First-principles data

ωB97M-V//ωB97X-D3(BJ) gives the gas-phase dissociative ionization e⁻ + AlH(NMe2) → AlH⁺ + NMe2 + 2 e⁻ (remark: not checked against measurements) a thermochemical onset at 0 K of 10.51 eV.
transition-state theory on rev-vdW-DF2//r2SCAN+rVV10 predicts that the reaction O-[C3H9Si]* + Mo(NtBu)2(NMe2)2 → O-Mo(NtBu)2(NMe2)* + [C3H9Si]NMe2 (Mo(NtBu)2(NMe2)2 = bis(tert-butylimido)bis(dimethylamido)molybdenum) at a full inhibitor layer of (dimethylamino)trimethylsilane (bound by SiMe3(NMe2) + H* → SiC3H9* + C2H7N; 2.8 per nm²) on amorphous SiO2 surface with an OH density of 4.1 nm⁻² (1.45 nm² cell, gas at 10 Pa) (remark: not checked against measurements; from a constrained structure, not a true saddle; one patch of a glass that a learned potential made; the slab has a lower form; with estimated vibrations) has a log k (base 10, k in s⁻¹) for the surface reaction from the adsorbed state at 250 °C of -16.5.
HSE06 on r2SCAN geometries predicts that an In atom (with a share of the trapped electrons; neighbours O at 2.14, 2.18, 2.18 and 2.59 Å; nearest metal Zn at 2.64 Å; 2.88 Å from the defect) at an O vacancy holding one H (charge -1; as H on metal; the missing O was bonded to 1 Ga and 2 Zn; nearest metals Ga at 1.8 Å, Zn at 2.1 Å, Zn at 2.6 Å, In at 2.9 Å and Ga at 3.1 Å) in low-density non-crystalline InGaZnO4 (mass density 5.53 g/cm³) (remark: such values missed their lab check, which had only other elements; a learned potential made the glass; the structure isn't a minimum in HSE06; it may ionize in a larger cell; metals trap two of the electrons, and in HSE06 such forms are almost never as stable as charge +1; includes a lasting rearrangement of the glass) has a ¹¹⁵In nuclear quadrupole coupling constant (C_Q) of -364 MHz and a quadrupolar asymmetry parameter η_Q of 0.52.
GGA-PBEsol predicts that randomly distributed C interstitials in Ta (Im-3m) (3.0 per 100 lattice sites) has an atomic RMSD from ideal lattice sites of 0.13 angstrom, a largest principal strain against the perfect crystal at equal volume (in any cell, uncertain by up to 2 points) of 0.8 % and an average CN (interstitial–Ta) of 6.
r2SCAN+rVV10 predicts that a free-standing (010) slab of polar orthorhombic (Pca21) HfO2 with 12 cation layers (polar axis c, bare) (remark: not checked against measurements) has an interlayer separation Δz between cation planes 1 and 2 (plane 1 at the surface, two-face average) of 2.250 angstrom, an interlayer separation Δz between cation planes 2 and 3 (plane 1 at the surface, two-face average) of 2.691 angstrom, an interlayer separation Δz between cation planes 3 and 4 (plane 1 at the surface, two-face average) of 2.321 angstrom, an interlayer separation Δz between cation planes 4 and 5 (plane 1 at the surface, two-face average) of 2.688 angstrom, an interlayer separation Δz between cation planes 5 and 6 (plane 1 at the surface, two-face average) of 2.327 angstrom and an interlayer separation Δz between cation planes 6 and 7 (plane 1 at the surface, two-face average) of 2.687 angstrom.
r2SCAN+rVV10 predicts that Ca and Ti co-doped wurtzite AlN (16.7% and 16.7% of cation sites, respectively) ((0001) film at +1% biaxial strain, one quasi-random Al32Ca8Ti8N48 cell) has a cell volume per cation of 23.55 Å³, a unit-cell c/a ratio of 1.538, a u_avg (wurtzite internal parameter) of 0.3918 and a mean in-plane stress (tensile positive) of 3.0 GPa.
PBE0-D3(BJ) gives the gas-phase reaction Ni(CO)4 → Ni(CO)3 + CO (remark: the same calculation in ωB97M-V missed its lab check) an enthalpy of reaction at 298 K of 111.9 kJ/mol and an entropy change of the reaction at 298 K and 1 bar of 160 J/(mol K).
GGA-PBEsol predicts that interstitial O at the asymmetric 52.2° grain boundary (3 -4 0)/(2 -11 10) (Σ75) in bcc Mo (site ranked 119 of 142 from the most stable by a learned potential, 0.67 solute atoms per nm²) (remark: not checked against measurements) has a segregation energy relative to the most stable bulk Mo site (negative = bound) of -0.87 eV.